crystal & system & theory & remark & result \\
\hline
methyl-terminated amorphous SiO$_2$ with residual OH (2.8 Si-CH$_3$ and 1.4 OH per nm²), a model of SiOCH & reaction O-H* + Co(iPr-amd)2 → O-Co(iPr-amd)* + HiPr-amd (Co(iPr-amd)2 = bis(N,N'-diisopropylacetamidinato)cobalt), surface cell area 1.45 nm², p = 10 Pa & transition-state theory on optB88-vdW//r²SCAN+rVV10 & r2SCAN+rVV10 missed its lab check on sticking probabilities; one patch of a glass that a learned potential made; the slab may have a lower form & Arrhenius activation energy E$_a$ with the adsorbed state as initial state, T = 250 °C 0.16 eV; decadic logarithm of the rate coefficient in s⁻¹ for reaction out of the adsorbed state at 250 °C 10.2; common logarithm of the rate coefficient for the reverse process (per second) at 250 °C 6.9; log10 of the reactive uptake coefficient at 250 °C 0.0 \\
bare TiN(100) & reaction [C11H19O2]* + Ru(tmm)(CO)3 → [C11H19O2]Ru(tmm)(CO)2* + CO (Ru(tmm)(CO)3 = tricarbonyl(trimethylenemethane)ruthenium) at a full inhibitor layer of 2,2,6,6-tetramethyl-3,5-heptanedione (enol) (bound by Hthd → C11H19O2* + ½ H2; 1.7 per nm²), less one molecule per cell,, 1.78 nm² cell, gas at 10 Pa & transition-state theory on r²SCAN+rVV10 & not checked against measurements; a lower path may exist; a structure isn't fully relaxed; from a constrained structure, not a true saddle; its electronic state is in doubt; with estimated vibrations & Arrhenius activation energy E$_a$ with the adsorbed state as initial state, T = 250 °C 3.98 eV; log10 of the pre-exponential factor for the reaction from the adsorbed state in s⁻¹ at 250 °C 13.1; decadic logarithm of the rate coefficient in s⁻¹ for reaction out of the adsorbed state at 250 °C -25.3; log10 of the reactive uptake coefficient at 250 °C -30.4 \\
amorphous HfO$_2$ surface bearing 6.7 OH groups per nm² & reaction C5H9O2* + H2O → tBuCOOH + OH* at a full inhibitor layer of pivalic acid (bound by tBuCOOH + OH* → C5H9O2* + H2O; 3.3 per nm²), surface cell area 1.19 nm², p = 10 Pa & transition-state theory on ωB97M-V//r²SCAN+rVV10 & r2SCAN+rVV10 missed its lab check on layers' densities and losses; a higher saddle may lie on the way; includes a rearrangement of the surface; one patch of a glass that a learned potential made & Arrhenius activation energy E$_a$ with the adsorbed state as initial state, T = 250 °C 1.22 eV; decadic logarithm of the rate coefficient in s⁻¹ for reaction out of the adsorbed state at 250 °C 0.8 \\
Cu (111), bare & reaction Si2Cl6 → Si(SiCl3)Cl2* + Cl* at a full inhibitor layer of aniline (bound by aniline → C6H6N* + ½ H2; 5.4 per nm²), less one molecule per cell,, surface cell area 1.48 nm², p = 10 Pa & transition-state theory on optB88-vdW//r²SCAN+rVV10 & not checked against measurements; with estimated vibrations & Arrhenius activation energy E$_a$ with the adsorbed state as initial state, T = 400 °C 1.81 eV; decadic logarithm of the rate coefficient in s⁻¹ for reaction out of the adsorbed state at 400 °C -0.5; common logarithm of the rate coefficient for the reverse process (per second) at 400 °C -1.8; log10 of the gross forward rate per site in s⁻¹ at 400 °C, not corrected for the reverse reaction -10.5 \\